Calculated properties

r²SCAN+rVV10 predicts that SbO2 (space group Pbcn) has a plasma frequency along the a axis of 3.68 eV, a plasma frequency ωp along b of 2.03 eV, an ωp (E ∥ c) of 2.28 eV and a free-carrier plasma frequency along the direction where it is highest of 3.68 eV. r2SCAN predicts that Hf₂B₂N (space group P6̄m2) has a volume of 10.6 A^3/atom. r2SCAN predicts that ordered GaSn₀.₅Ge₂.₅ (space group P4̄2m) has a volume of 24.4 A^3/atom. r²SCAN+D4 predicts that the (010) surface of PtAu₃H₂ (space group Cmcm) has a surface energy per unit area of 0.21 J m-2. r²SCAN+rVV10 predicts that LaO(O₂) (space group C2/m) has a volume of 13.2 A^3/atom. PBEsol gives Ag₄Sn₃ (space group R3̄m) a volume of 20.4 A^3/atom. PBEsol predicts that Li4RhAu6Ge6 (space group Im-3m) has a ΔEf of -0.35 eV atom⁻¹. r²SCAN+rVV10 gives the (100) surface of Po2Te3 (space group C2/m) a surface energy per unit area of 0.35 J m-2. r2SCAN gives MnGa2Al2 (space group Pn-3m) an elastic shear modulus of 65 GPa and a modulus of elasticity in tension of 156 GPa. r²SCAN+rVV10 gives HgCd₂SeS₂ (space group I4̄m2) a volume of 26.3 A^3/atom. r2SCAN gives MnCo (space group Pm3̄m) a highest magnetic moment on any atom of 3.02 μB, a μ0M of 2.05 T, an absolute spin polarisation at the Fermi level of 85 % and a lowest energy among non-FM spin configurations, referenced to FM of 47.9 meV per magnetic atom. r2SCAN predicts that C49 TiSi2 (space group Cmcm) has a r2SCAN resistivity of a square wire of width 8 nm at 300 K, including any spin-orbit correction of 32.0 μΩ-cm, an electron momentum relaxation time at 300 K (Drude model) of 26.1 fs, an electrical resistivity due to phonon scattering at 77 K in the Ziman approximation, using r2SCAN with any correction for spin-orbit interaction of 1.02 μΩ-cm, a r2SCAN plasma frequency of 3.32 eV, a temperature coefficient of the phonon-limited resistivity at 300 K (r2SCAN, with any spin-orbit correction) of 0.438 % per K and a ρ_max/ρ_min over directions (r2SCAN, SOC-corrected where applicable) of 2.85. Experiment gives TiSi2 (Fddd) a plasma energy of 4.2 eV (optical). phonons at Γ and the response to a field (r²SCAN) predicts that Ag2CuTaTe4 (space group P-42m) (temperature: 600, bands: hse06, carriers: electrons, doping: 19) has an ε_static as supplied to AMSET of 7.5 and an effective POP energy of 13 meV. r2SCAN gives the (110) surface of ScNi2B2C (space group I4/mmm) (no spin) a workfunction of 4.03 eV. r2SCAN gives Sr₃Ca₂Pt₄Zn₂P₆ (space group P3̄m1) a K0 of 90 GPa. r2SCAN predicts that TlAgPa₂N₄ (space group P3̄m1) has a volume of 17.8 A^3/atom.